Calculations on Ca<sub>2</sub>RuCu<sub>3</sub>O<sub>6</sub> (calcium ruthenium copper oxide) in C2/m with r2SCAN yield a largest single-site spin moment (m<sub>max</sub>) of 2.002 Bohr magnetons.
Calculations on InSe (indium selenide) in Pnnm with r2SCAN (remark: doubtful: it relaxed to a cell whose proportions differ from the given one's by over 8%) yield a volume per atom of 27.7 Å3/atom.
With rev-vdW-DF2, we obtain for Mg<sub>2</sub>CdSn<sub>3</sub>O<sub>6</sub> (magnesium cadmium tin oxide) in Cm (under +2.25% shear between [100] and [010]) an elastic strain energy of 0.187 meV/atom and a shear stress τ of 0.152 GPa.
Calculations on Sn<sub>2</sub>SiSSe<sub>5</sub> in P3m1 with HISS yield a calculated min. direct gap of 1.597 eV and a reciprocal of the direction-averaged inverse hole effective mass of 0.503 m_0.
Calculations on LaAg5S4 in C2/m with r2SCAN-L yield a volume per atom of 22.4 Å3/atom.
Calculations on LaMn<sub>2</sub>Si<sub>2</sub>N in Cmmm (uniaxial strain ∥ [100]: -0.5%) with r2SCAN yield a magnetic moment per atom of 0.00 μB per atom.
With SevenNet-0 (machine-learned potential), we obtain for the Rh-Ni-Al compound RhNi<sub>3</sub>Al<sub>4</sub> in P4/mmm a single-crystal elastic constant C44 of 58.46 GPa and an isotropic Poisson ratio (VRH) of 0.408.
With r2SCAN+D3(BJ)-ATM, we obtain for the Pd-Au-Al compound PdAu<sub>6</sub>Al in I4/mmm an E<sub>f</sub> of -0.21 eV/atom.
With MACE-MPA-0 (machine-learned potential), we obtain for Cs<sub>2</sub>LiYI<sub>6</sub> (cesium lithium yttrium iodide) in Fm-3m a volume per atom of 44.5 Å3/atom.
Calculations on Mg<sub>4</sub>P<sub>2</sub>BrCl in I-4 with MACE-MPA-0 (machine-learned potential) yield a single-crystal elastic constant C44 of 11.94 GPa and an isotropic Poisson ratio (VRH) of 0.390.
With PBEsol+SOC, we obtain for CsCl-type CoFe (uniaxial strain ∥ [001]: +1.6%) a magnetic moment per atom of 2.24 μB per atom. In experiments on unstrained CoFe (Pm-3m), the saturation moment per atom is 2.4 μB (nearly complete atomic order).
Calculations on Al<sub>4</sub>GaN<sub>4</sub>As in I-4m2 (uniaxial strain ∥ [001]: +1.5%) with MVS yield a density of states within about 0.2 eV of the Fermi energy of 0.095 states/eV per atom.
Calculations on Al<sub>3</sub>PAs<sub>2</sub> in I-4m2 with GFN1-xTB (tight binding) yield a lowest optical phonon frequency at Γ (imaginary shown as negative) of 62.23 1/cm.
Calculations on the Y-Zn-Ga compound Y<sub>4</sub>Zn<sub>3</sub>Ga in R-3m with mBEEF yield a calculated energy band gap of 0.00 eV.
Calculations on SmScP2 in R-3m (on the lattice of LaScP2) with PBEsol yield a mean NN distance of 2.771 Å and an average of the 6 shortest interatomic distances from the Sm site of 2.892 Å.
With SG4, we obtain for the Pd-Cu-In compound Pd<sub>2</sub>CuIn<sub>4</sub> in C2/m (P = 1 GPa) a density of states within about 0.2 eV of the Fermi energy of 0.352 states/eV per atom.